Computed values

At the HSE06 level, NbYS4 in P2/c shows a ΔH_f of -1.5 eV atom⁻¹.

At the r2SCAN+rVV10 level, Zr4S2Se5Te in P3m1 shows an atomic volume of 26 Å³ per atom.

At the PBEsol+D3(BJ) level, Al3InSe8 in Cm shows a harmonic average of the effective mass of holes over crystal directions of 0.590 m₀.

At the PBEsol level, ZnCN2 in I-42d (-0.5% uniaxial strain along [110]) shows an E(ε) − E(0) of 0.056 meV/atom and a σ_uniaxial (tensile > 0) of -0.273 GPa.

According to HSE06, Sr4PbTe5 in I4/m has a theoretical bandgap of 2.4 eV.

At the PBEsol level, SrNa4As2 in R-3m shows a C13 of 13.99 GPa, a C33 of 45.77 GPa, a C44 of 15.84 GPa, a Poisson's ratio (Hill) of 0.252, a polycrystalline longitudinal sound velocity of 4.080 km/s and a polycrystalline shear wave velocity of 2.349 km/s.

At the PBEsol level, AlZn2AuTe4 in I-42m shows a CBM effective mass of 0.06 m₀.

According to r2SCAN, TlNaI2 in R3m has a static dielectric constant ε_0 of 13.

According to PBEsol, ScBaF5 in P4/mmm has a ΔH_f of -3.9 eV atom⁻¹.

According to PBEsol, LiVS3 in Cm has a ΔH_f of -0.8 eV atom⁻¹.

According to vdW-DF-cx, CsCl-type AlCo (applied [110]–[001] shear of +2.4%) has an electronic density of states near the Fermi level (within about 0.2 eV) of 0.494 states/eV per atom, a mean Fermi velocity ⟨v_F⟩ of 3.053 10⁵ m/s, an E(ε) − E(0) of 3.066 meV/atom and a stress in shear of 3.610 GPa.

At the PBEsol level, RuCo2Si2 in I4/mmm (under biaxial strain of -1% in the (001) plane) shows a theoretical bandgap of 0.0 eV.

At the r2SCAN level, BaP in P-62m (in the CaP lattice) shows a mean nearest-neighbour (NN) spacing of 2.537 Å and a ⟨d⟩ from the Ba site to its 6 NNs of 2.957 Å.

At the HSE06 level, CuAuPt2 in P4/mmm (in the Ni2AuCu lattice) (remark: without LO-TO splitting) shows a maximum zone-center phonon frequency (no LO-TO splitting) of 244 cm⁻¹.

At the SevenNet-l3i5+D3(BJ) (machine-learned potential) level, TaCsOBrF3 in P1 shows a Voigt–Reuss–Hill shear modulus of 6.93 GPa, a Young's modulus (Voigt–Reuss–Hill average) of 17.99 GPa, a Poisson's ratio (Hill) of 0.297, a polycrystalline longitudinal sound velocity of 2.251 km/s, a polycrystalline shear wave velocity of 1.210 km/s and a Θ_D (elastic) of 140.6 K.

At the PBEsol level, LiGeAs in R3m shows an atomic volume of 20 Å³ per atom.

At the PBEsol level, CdSrBaF6 in Imm2 shows a theoretical lowest direct bandgap of 4.788 eV.

According to r2SCAN, NiIr4 in R-3m (under biaxial strain of -1% in the (0001) plane) has an a of 2.672 Å, a lattice parameter c of 32.47 Å, a calculated density of 20.54 g/cm³, a mean nearest-neighbour (NN) spacing of 2.610 Å, a smallest first-neighbour distance of iridium of 2.569 Å and a largest Ir–ligand distance in the first coordination shell of 2.722 Å.

According to MACE-MPA-0 (machine-learned potential), SiSn in P-6m2 (under biaxial strain of -0.8% in the (0001) plane) has an atomic volume of 27 Å³ per atom.

At the MGGAC level, GaKSSe in R3m shows a theoretical lowest direct bandgap of 2.310 eV.

According to r2SCAN, AsNO in I2_12_12_1 has a Θ_D (elastic) of 371.6 K.

According to PBEsol, Pb4SSeTe2 in R3m (remark: without LO-TO splitting) has a maximum zone-center phonon frequency (no LO-TO splitting) of 240 cm⁻¹.

At the rVV10 level, SnHf2Se6 in P-3m1 (under biaxial strain of +1% in the (0001) plane) shows a theoretical bandgap of 0.3 eV.

At the PBEsol level, Al2LuSi2 in P-3m1 (under biaxial strain of -0.8% in the (0001) plane) shows an atomic volume of 19 Å³ per atom.

According to r2SCAN, CuPdHfSi2 in I-4m2 has a wavenumber of the lowest-lying optical phonon at the Brillouin zone centre (negative if imaginary) of 101.9 cm⁻¹.

According to r2SCAN, GaScN2 in R-3m (-1% axial strain in the [0001] direction) has an atomic volume of 10 Å³ per atom.

At the optB88-vdW level, HfPtSe2Te2 in Pm shows a ΔH_f of -0.7 eV atom⁻¹.

According to BEEF-vdW, Al8N5P3 in P3m1 has an atomic volume of 14 Å³ per atom.

According to PBEsol, RbFr2H3 in I4/mmm has an atomic volume of 30 Å³ per atom.

According to LDA, ZnHg2CdS4 in Cm (-0.5% axial strain in the [100] direction) has an atomic volume of 23 Å³ per atom.

At the N12-SX level, beta-Si3N4 (applied [0001]–[11-20] shear of +3.38%) shows a theoretical bandgap of 6.1 eV. Experiment gives unstrained Si3N4 (amorphous) a band gap of 5.0 eV (approximate value).

At the PBEsol level, AgGaCl3Br in P1 (+1% uniaxial strain along [100]) (remark: without LO-TO splitting) shows a maximum zone-center phonon frequency (no LO-TO splitting) of 353 cm⁻¹.